First-principles data

(101) surface of α-cristobalite SiO₂ with 4.9 Q³ silanols/nm², band of the bend of OH bonded to Hf and Si (one mode per cell) at the reacting site after the step O-Hf(NEtMe)(OH)2* + H2O → O-Hf(OH)3* + HNEtMe (earlier: Hf(NEtMe)4 binds at O-H and loses NEtMe as HNEtMe, then H2O replaces the grafted group's NEtMe with OH, releasing HNEtMe (twice)), 1.6 nm² cell by DFT-PBEsol (remark: not checked against measurements; the product may have lower forms) → IR intensity per cell from the dynamic dipole normal to the surface 25 km/mol